Computed values

compound, case, method, remark, result
amorphous In-Ga oxide (In:Ga = 1:5), "O atom (bonded to 2 Ga at 1.78 to 1.80 Å), defect-free, quenched sample 3", HSE06 on r2SCAN geometries, such values missed their lab check; a learned potential made the glass, ¹⁷O quadrupole coupling constant (C_Q) 4.71 MHz
amorphous In-Ga-Zn oxide (In:Ga:Zn = 2:1:3), "O atom (bonded to 4 In and 1 Zn; to 3 In and 1 Zn without the defect; 3.55 Å from the defect) at an O vacancy (charge +2; the missing O was bonded to 2 In and 2 Zn; nearest metals In at 2.3 Å, In at 2.6 Å, Zn at 2.7 Å, Zn at 3.0 Å and Zn at 3.1 Å)", HSE06 on r2SCAN geometries, such values missed their lab check; a learned potential made the glass, ¹⁷O quadrupole coupling constant (C_Q) 1.87 MHz
amorphous oxide of Ga and Zn in the atomic ratio 5:1, "O atom (bonded to 3 Ga; 2.63 Å from the defect) at interstitial H (charge +1; as a hydroxyl; nearest metals Ga at 2.4 Å, Ga at 2.4 Å, Ga at 2.8 Å, Ga at 3.0 Å and Ga at 3.1 Å)", LAK on r2SCAN geometries, such values missed their lab check; a learned potential made the glass, ¹⁷O quadrupole coupling constant (C_Q) 2.44 MHz
amorphous oxide of In and Zn in the atomic ratio 5:1, "O atom (bonded to 2 In and 2 Zn; 3.82 Å from the defect) at two interstitial H from a split H2 (charge 0; as one H on metal and a hydroxyl; the metals nearest to either H are In at 1.8 Å, Zn at 2.3 Å, In at 2.6 Å, In at 2.8 Å and In at 3.2 Å)", LAK on r2SCAN geometries, such values missed their lab check; a learned potential made the glass, ¹⁷O quadrupole coupling constant (C_Q) 1.55 MHz
amorphous oxide of In and Zn in the atomic ratio 1:3, "O atom (bonded to 1 In and 3 Zn; 3.28 Å from the defect) (the higher in coupling of 2 such) at an O vacancy with one H 3.7 Å away (charge -1; as H on metal; the missing O was bonded to 4 Zn; the metals nearest to the vacant site are Zn at 1.3 Å, Zn at 1.7 Å, Zn at 1.7 Å, Zn at 2.8 Å and In at 3.3 Å)", LAK on r2SCAN geometries, "such values missed their lab check; a learned potential made the glass; it may ionize in a larger cell; metals trap two of the electrons, and in HSE06 such forms are almost never as stable as charge +1; includes a lasting rearrangement of the glass", ¹⁷O quadrupole coupling constant (C_Q) -2.55 MHz
amorphous 1:4:1 indium-gallium-zinc oxide, "O atom (of a hydroxyl; neighbours Ga at 2.08 Å (which has 5 O), Ga at 2.12 Å (5 O), In at 2.28 Å (3 O); H at 0.974 Å; 0.97 Å from the defect) at interstitial H (charge -1; as a hydroxyl; nearest metals Ga at 2.4 Å, Ga at 2.5 Å, In at 2.5 Å, Ga at 3.3 Å and Ga at 3.5 Å)", LAK on r2SCAN geometries, "such values missed their lab check; a learned potential made the glass; the structure isn't a minimum in HSE06; metals trap two of the electrons, and in HSE06 such forms are almost never as stable as charge +1; includes a lasting rearrangement of the glass", ¹⁷O quadrupole coupling constant (C_Q) -6.89 MHz; η (EFG) 0.12
amorphous oxide of In and Zn in the atomic ratio 2:1, "O atom (bonded to 3 In and 2 Zn; 2.76 Å from the defect) at an O vacancy holding one H (charge +1; as H on metal; the missing O was bonded to 3 In; nearest metals In at 2.0 Å, In at 2.3 Å, In at 2.4 Å, In at 3.1 Å and In at 3.2 Å)", HSE06 on r2SCAN geometries, "such values missed their lab check; a learned potential made the glass; the structure isn't a minimum in HSE06; the sign means little, as η is near 1", ¹⁷O quadrupole coupling constant (C_Q) -1.62 MHz
amorphous oxide of In and Ga in the atomic ratio 3:1, "O atom (bonded to 3 In at 2.03 to 2.16 Å), defect-free quenched configuration #7", HSE06 on r2SCAN geometries, such values missed their lab check; a learned potential made the glass, ¹⁷O quadrupole coupling constant (C_Q) 6.57 MHz
amorphous 3:2:1 indium-gallium-zinc oxide, "O atom (bonded to 2 In, 1 Ga and 1 Zn; 3.01 Å from the defect) at an O vacancy holding one H (charge -1; as H on metal; the missing O was bonded to 2 In and 1 Ga; nearest metals Ga at 1.7 Å, In at 1.8 Å, In at 2.2 Å, Ga at 3.1 Å and Ga at 3.4 Å)", HSE06 on r2SCAN geometries, "such values missed their lab check; a learned potential made the glass; it may ionize in a larger cell; metals trap two of the electrons, and in HSE06 such forms are almost never as stable as charge +1", ¹⁷O quadrupole coupling constant (C_Q) -2.72 MHz
amorphous oxide of In and Ga in the atomic ratio 2:1, "O atom (bonded to 1 In and 2 Ga; 3.98 Å from the defect) at an O vacancy holding two H (charge +2; as one H on metal and a hydroxyl; the missing O was bonded to 1 In and 2 Ga; nearest metals Ga at 1.8 Å, Ga at 2.0 Å, In at 2.6 Å, In at 3.3 Å and In at 3.3 Å)", HSE06 on r2SCAN geometries, such values missed their lab check; a learned potential made the glass; includes a lasting rearrangement of the glass, ¹⁷O quadrupole coupling constant (C_Q) 4.52 MHz
amorphous 5:1:6 indium-gallium-zinc oxide, "O atom (bonded to 2 In and 2 Zn; 3.48 Å from the defect) at an O vacancy holding one H (charge -1; as H on metal; the missing O was bonded to 2 In and 2 Zn; nearest metals Zn at 1.8 Å, In at 1.9 Å, In at 1.9 Å, Zn at 2.5 Å and Zn at 3.1 Å)", r²SCAN, "such values missed their lab check; a learned potential made the glass; the structure isn't a minimum in HSE06; metals trap two of the electrons, and in HSE06 such forms are almost never as stable as charge +1", ¹⁷O quadrupole coupling constant (C_Q) 2.87 MHz; η (EFG) 0.20
amorphous 1:1:4 indium-gallium-zinc oxide, "O atom (bonded to 2 Ga and 1 Zn; 2.41 Å from the defect) at an O vacancy (charge +2; the missing O was bonded to 1 In, 1 Ga and 2 Zn; nearest metals Zn at 2.1 Å, Zn at 2.3 Å, Ga at 2.3 Å, In at 2.6 Å and Ga at 2.9 Å)", r²SCAN, such values missed their lab check; a learned potential made the glass, ¹⁷O quadrupole coupling constant (C_Q) 4.58 MHz; η (EFG) 0.68
amorphous In-Zn oxide (In:Zn = 1:5), "O atom (bonded to 4 Zn; 3.85 Å from the defect) at an O vacancy holding two H (charge +2; as one H on metal and a hydroxyl; the missing O was bonded to 2 In and 2 Zn; nearest metals Zn at 1.8 Å, In at 2.4 Å, In at 2.4 Å, Zn at 2.8 Å and Zn at 3.6 Å)", HSE06 on r2SCAN geometries, such values missed their lab check; a learned potential made the glass, ¹⁷O quadrupole coupling constant (C_Q) 5.53 MHz
amorphous 2:1:2 indium-gallium-zinc oxide, "O atom (bonded to 1 In and 3 Zn; 3.38 Å from the defect) at an O vacancy (charge +2; the missing O was bonded to 1 In, 1 Ga and 1 Zn; nearest metals Zn at 2.7 Å, Zn at 2.7 Å, Ga at 2.8 Å, In at 3.1 Å and Ga at 3.6 Å)", HSE06 on r2SCAN geometries, such values missed their lab check; a learned potential made the glass; includes a lasting rearrangement of the glass, ¹⁷O quadrupole coupling constant (C_Q) -3.09 MHz
amorphous oxide of In and Ga in the atomic ratio 1:2, "O atom (bonded to 3 Ga; 3.23 Å from the defect) at interstitial H (charge +1; as a hydroxyl; nearest metals Ga at 2.6 Å, Ga at 2.6 Å, Ga at 2.7 Å, Ga at 3.1 Å and In at 3.3 Å)", LAK on r2SCAN geometries, such values missed their lab check; a learned potential made the glass; includes a lasting rearrangement of the glass, ¹⁷O quadrupole coupling constant (C_Q) 4.98 MHz
amorphous In-Ga oxide (In:Ga = 1:1), "O atom (bonded to 4 In at 2.07 to 2.28 Å), defect-free, quenched sample 7", r²SCAN, such values missed their lab check; a learned potential made the glass, ¹⁷O quadrupole coupling constant (C_Q) -2.79 MHz; η (EFG) 0.40